{"compound": "α-cristobalite SiO2(101) with 4.9 single silanols per nm²", "system": "band of the bend of CH bonded to two C and Ru (the 2nd highest in wavenumber of 5 such; one mode per cell) at the reacting site before the step O-Ru(C5H5)* + H2O → O-Ru(OH)* + CpH (earlier: RuCp2 binds at O-H and loses Cp as CpH), 1.6 nm² cell", "method": "r²SCAN+rVV10", "remark": "such values missed their lab check in r2SCAN+rVV10", "vibrational frequency in the harmonic approximation [1/cm]": 1257, "ν̃_harm with H replaced by ²H [1/cm]": 986}